DFT results

crystal & case & theory & remark & result \\
\hline
OH-passivated Si(111) surface with every top Si atom bonded to one OH & one impact of a neutral 25 eV Ar atom, incident along the normal, aimed at a point 0.1 Å from the highest Si atom, on a line that passes 0.70 Å from H 2.1 Å above the top and 0.18 Å from O 1.7 Å above the top, slab at 0 K & r²SCAN molecular dynamics & not checked against measurements; a longer run might end differently; one trajectory, not a mean & number of original slab bonds still broken between the remaining atoms after relaxation 6; new-bond count of the slab between retained atoms, after relaxing 9 \\
chlorinated monoclinic HfO2(-111), with 2.3 terminal Cl and 6.9 bridging Cl per nm² & one impact of a neutral 15 eV Ar atom, incident along the normal, aimed at a point 0.1 Å from the highest Hf atom, on a line that passes 0.10 Å from Hf at the top and 1.27 Å from O 1.5 Å below the top, slab at 0 K & PBEsol molecular dynamics & not checked against measurements; one trajectory, not a mean & residual broken-bond count in the slab 0.00 \\